Simulation summary

Task: estimate the PET-MAD-S 1.6 (machine-learned potential) result for α-LiH2N (I-4) (-4.5% biaxial strain in the (110) plane, other dimensions held).
Answer: energy relative to the unstrained cell 7.927 meV/atom and mean in-plane stress, positive in tension -4.043 GPa

Q: What does PBE+D3(BJ) give for TaWS$_4$ (P-6m2, No. 187) (under uniaxial strain of -0.8% in the [11-20] direction)?
A: The density of states within about 0.2 eV of the Fermi level is 0.386 states/eV per atom, the energy relative to the unstrained cell is 0.773 meV/atom and the uniaxial stress, positive in tension is -1.622 GPa.

Q: What does PBE0@PBE give for a 2D slab of indium(II) telluride?
A: The calculated smallest direct gap is 2.992 eV.

Task: estimate the PET-OMAD-S (machine-learned potential) result for ordered Sc$_{0.75}$Al$_{0.25}$N (Cmmm, No. 65) ((001)-plane biaxial strain: -0.8%).
Answer: lowest optical phonon at the zone centre (negative if imaginary) 191.4 cm⁻¹

Q: What does rev-vdW-DF2 give for ScGaTa2O8 (Imm2)?
A: The calculated band gap is 2.35 eV.

Q: What does PBEsol give for ZnIn2O4 (Pnma) (-2.4% uniaxial strain along [100])?
A: The hole mass (harmonic mean over directions) is 1.759 m_e, the energy relative to the unstrained cell is 3.921 meV/atom and the uniaxial stress, positive in tension is -3.861 GPa.

Task: estimate the HSE06@PBE result for ordered Na$_{0.5}$Li$_{0.5}$S (P3m1, No. 156).
Answer: calculated band gap 2.24 eV

Q: What does PBE0@PBE give for Sn$_2$GeSiO$_8$ (Cmmm, No. 65) ((010)-plane biaxial strain: -1%)?
A: The calculated smallest direct gap is 4.304 eV.